BLYP run on ReCoB2 (Amm2) finished: DOS within ~0.2 eV of E_F = 0.562 states/eV per atom, avg. Fermi velocity v_F = 2.820 10⁵ m/s
SevenNet-l3i5 (machine-learned potential) run on La2FeCoO6 (R-3) (remark: without LO-TO splitting) finished: highest optical phonon frequency at Γ = 486 cm⁻¹
r2SCAN+rVV10 run on Ag2In4Ni2BiSb3 (C2) finished: V/N = 21.4 Å3/atom
PBEsol run on zinc-blende BP (F-43m), -3.6% biaxial strain in the (111) plane finished: E(ε) − E(0) = 47.77 meV atom⁻¹, mean biaxial stress (tension positive) = -18.97 GPa